Simulation summary

We ran TASK on a Si vacancy with N in place of C beside it near the interface of SiO2 on the polar faces of 4H-SiC (4H-SiC(0001) Si-face/SiO₂, interface no. 1, 3.2 Å on the semiconductor side) (remark: one site in one model; a broken-symmetry spin state; the same calculation in HSE06 missed its lab check) and found that its (0/-1) charge transition level above the VBM of 4H-SiC is 0.97 eV.